DFT-r2SCAN predicts that cubic YPdAgAu intermetallic (No. 216) has a mean Bader basin volume (Y) of 14.1 Å³, a mean Bader basin volume (Pd) of 21.1 Å³, a mean Bader basin volume (Ag) of 18.6 Å³ and a mean Bader basin volume (Au) of 23.7 Å³.

DFT-r2SCAN gives orthorhombic Ca$_2$Rh$_3$Sn$_5$ intermetallic (No. 36) a mean Bader basin volume (Ca) of 13.5 Å³, a mean Bader basin volume (Rh) of 23.1 Å³ and a mean Bader basin volume (Sn) of 23.2 Å³.

r2SCAN+rVV10 predicts that tetragonal Cs$_2$CdPdCl$_6$ (cesium cadmium palladium chloride) (No. 139) has a mean Bader basin volume (Cs) of 36.6 Å³, a mean Bader basin volume (Cd) of 16.0 Å³, a mean Bader basin volume (Pd) of 16.7 Å³ and a mean Bader basin volume (Cl) of 29.1 Å³.

DFT-r2SCAN gives orthorhombic La$_2$Pd$_4$In$_3$ intermetallic (No. 64) a mean Bader basin volume (La) of 22.5 Å³, a mean Bader basin volume (Pd) of 22.0 Å³ and a mean Bader basin volume (In) of 20.7 Å³.

DFT-r2SCAN predicts that monoclinic EuPdGe (europium palladium germanide) (No. 14) has a mean Bader basin volume (Eu) of 20.4 Å³, a mean Bader basin volume (Pd) of 23.2 Å³ and a mean Bader basin volume (Ge) of 22.2 Å³.

DFT-r2SCAN predicts that TiNbIn2 (P4/mmm) has a mean Bader basin volume (Ti) of 12.7 Å³, a mean Bader basin volume (Nb) of 19.7 Å³ and a mean Bader basin volume (In) of 22.1 Å³.

DFT-r2SCAN gives monoclinic InGa$_7$N$_8$ (indium gallium nitride) (No. 8) a mean Bader basin volume (In) of 13.8 Å³, a mean Bader basin volume (Ga) of 9.4 Å³ and a mean Bader basin volume (N) of 13.7 Å³.

DFT-r2SCAN predicts that tetragonal ScAg$_3$Zn$_4$ intermetallic (No. 123) has a mean Bader basin volume (Sc) of 11.6 Å³, a mean Bader basin volume (Ag) of 18.9 Å³ and a mean Bader basin volume (Zn) of 15.3 Å³.

DFT-r2SCAN predicts that orthorhombic LaAu$_5$Si$_2$ (lanthanum gold silicide) (No. 71) has a mean Bader basin volume (La) of 22.0 Å³, a mean Bader basin volume (Au) of 21.5 Å³ and a mean Bader basin volume (Si) of 12.8 Å³.

r2SCAN+U predicts that triclinic CrS$_2$O$_8$ (No. 1) has a mean Bader basin volume (Cr) of 7.1 Å³, a mean Bader basin volume (S) of 3.5 Å³ and a mean Bader basin volume (O) of 15.1 Å³.

DFT-r2SCAN predicts that La2ZnIn8 (P4/mmm) has a mean Bader basin volume (La) of 23.8 Å³, a mean Bader basin volume (Zn) of 17.7 Å³ and a mean Bader basin volume (In) of 27.8 Å³.

DFT-r2SCAN predicts that BaPbBr2F2 (P4mm) has a mean Bader basin volume (Ba) of 24.0 Å³, a mean Bader basin volume (Pb) of 22.4 Å³, a mean Bader basin volume (Br) of 34.5 Å³ and a mean Bader basin volume (F) of 13.9 Å³.

DFT-r2SCAN predicts that Sc4Ga3Sn (Pmm2) has a mean Bader basin volume (Sc) of 12.9 Å³, a mean Bader basin volume (Ga) of 27.7 Å³ and a mean Bader basin volume (Sn) of 32.7 Å³.

r2SCAN+rVV10 gives PdSeIBr (P-1) a mean Bader basin volume (Pd) of 18.4 Å³, a mean Bader basin volume (Se) of 22.6 Å³, a mean Bader basin volume (I) of 35.8 Å³ and a mean Bader basin volume (Br) of 33.4 Å³.

DFT-r2SCAN predicts that tetragonal HfZr$_9$In$_2$ intermetallic (No. 123) has a mean Bader basin volume (Hf) of 24.7 Å³, a mean Bader basin volume (Zr) of 21.0 Å³ and a mean Bader basin volume (In) of 29.1 Å³.

DFT-r2SCAN predicts that hexagonal Y$_3$Rh$_2$IrZn$_3$ intermetallic (No. 189) has a mean Bader basin volume (Y) of 15.1 Å³, a mean Bader basin volume (Rh) of 25.7 Å³, a mean Bader basin volume (Ir) of 24.8 Å³ and a mean Bader basin volume (Zn) of 15.9 Å³.

DFT-r2SCAN gives cubic GeSe$_2$O$_6$ (No. 205) a mean Bader basin volume (Ge) of 5.9 Å³, a mean Bader basin volume (Se) of 15.0 Å³ and a mean Bader basin volume (O) of 13.8 Å³.

DFT-r2SCAN gives monoclinic Lu$_2$Hf$_2$O$_7$ (lutetium hafnium oxide) (No. 12) a mean Bader basin volume (Lu) of 12.8 Å³, a mean Bader basin volume (Hf) of 11.6 Å³ and a mean Bader basin volume (O) of 17.6 Å³.

DFT-r2SCAN predicts that hexagonal Ti$_4$AlSnN$_2$ (titanium aluminum tin nitride) (No. 187) has a mean Bader basin volume (Ti) of 10.2 Å³, a mean Bader basin volume (Al) of 21.5 Å³, a mean Bader basin volume (Sn) of 24.0 Å³ and a mean Bader basin volume (N) of 11.6 Å³.

DFT-r2SCAN gives monoclinic Ca$_3$Tm$_2$UN$_6$ (calcium thulium uranium nitride) (No. 12) a mean Bader basin volume (Ca) of 12.2 Å³, a mean Bader basin volume (Tm) of 12.9 Å³, a mean Bader basin volume (U) of 15.0 Å³ and a mean Bader basin volume (N) of 15.8 Å³.

DFT-r2SCAN predicts that tetragonal Hf$_2$Pt$_3$Zn intermetallic (No. 99) has a mean Bader basin volume (Hf) of 12.4 Å³, a mean Bader basin volume (Pt) of 21.3 Å³ and a mean Bader basin volume (Zn) of 13.6 Å³.

DFT-r2SCAN predicts that rhombohedral Ba$_3$BiB$_3$O$_9$ (No. 148) has a mean Bader basin volume (Ba) of 23.7 Å³, a mean Bader basin volume (Bi) of 17.8 Å³, a mean Bader basin volume (B) of 1.6 Å³ and a mean Bader basin volume (O) of 15.7 Å³.

DFT-r2SCAN gives orthorhombic YNiZn$_4$ intermetallic (No. 51) a mean Bader basin volume (Y) of 16.0 Å³, a mean Bader basin volume (Ni) of 15.0 Å³ and a mean Bader basin volume (Zn) of 16.5 Å³.

DFT-r2SCAN predicts that MgCu4Sn-type Ni$_4$MgPr has a mean Bader basin volume (Pr) of 18.7 Å³, a mean Bader basin volume (Mg) of 6.2 Å³ and a mean Bader basin volume (Ni) of 15.8 Å³.